Computed values

* Y2Ni2Si (space group Immm), on the lattice of Sc2Ni2Si: DFT-PBEsol near-Fermi-level density of states (DOS, window half-width ≈ 0.2 eV) 0.618 states/eV per atom, intraband plasma frequency ω$_p$ (isotropic average) 3.918 eV, (ρλ)_avg over directions 14.45 10⁻¹⁶ Ω m²
* hexagonal ordered Si$_{0.5}$Ge$_{0.5}$ (space group P6$_3$/mmc, No. 194): GFN1-xTB (tight binding) near-Fermi-level density of states (DOS, window half-width ≈ 0.2 eV) 0.475 states/eV per atom, average Fermi velocity 6.499 10⁵ m/s, energy difference ΔE with respect to the zincblende phase 367.5 meV atom⁻¹
* orthorhombic Ag1 Zn3 (space group Cmmm, No. 65), on the lattice of Cd3Ag: r²SCAN+SOC near-Fermi-level density of states (DOS, window half-width ≈ 0.2 eV) 0.321 states/eV per atom, average Fermi velocity 10.71 10⁵ m/s
* monoclinic B1 Pd2 (space group C2/m, No. 12): r²SCAN-L near-Fermi-level density of states (DOS, window half-width ≈ 0.2 eV) 0.358 states/eV per atom
* cubic Co4 Nb1 Sc1 (space group F-43m, No. 216), +2% biaxial strain in the (110) plane, other dimensions held: rMS-RPBEl near-Fermi-level density of states (DOS, window half-width ≈ 0.2 eV) 1.332 states/eV per atom, strain energy E$_s$ 13.78 meV atom⁻¹, mean biaxial stress (tension positive) 8.539 GPa
* tetragonal B1 Ni1 Sc1 Zn2 (space group P4/mmm, No. 123): DFT (LDA) near-Fermi-level density of states (DOS, window half-width ≈ 0.2 eV) 0.386 states/eV per atom
* tetragonal Ga1 Pt1 Rh2 (space group P4/mmm, No. 123): DFT-HSE06 near-Fermi-level density of states (DOS, window half-width ≈ 0.2 eV) 0.475 states/eV per atom, average Fermi velocity 6.135 10⁵ m/s
* Sc3As2S (space group P-3m1): DFT (LDA) near-Fermi-level density of states (DOS, window half-width ≈ 0.2 eV) 0.295 states/eV per atom
* monoclinic Ag2 Al2 Mg1 (space group C2/m, No. 12): DFT-HSE06 near-Fermi-level density of states (DOS, window half-width ≈ 0.2 eV) 0.205 states/eV per atom
* HfPtGe (space group P63mc): rev-vdW-DF2 near-Fermi-level density of states (DOS, window half-width ≈ 0.2 eV) 0.256 states/eV per atom, relative total energy (F-43m phase taken as zero) 100.9 meV atom⁻¹
* Ti2CSi (space group P63/mmc), +0.5% biaxial strain in the (0001) plane: mBEEF (remark: doubtful) near-Fermi-level density of states (DOS, window half-width ≈ 0.2 eV) 0.374 states/eV per atom
* tetragonal Br1 K3 O4 (space group I4/mmm, No. 139): DFT-r2SCAN near-Fermi-level density of states (DOS, window half-width ≈ 0.2 eV) 1.597 states/eV per atom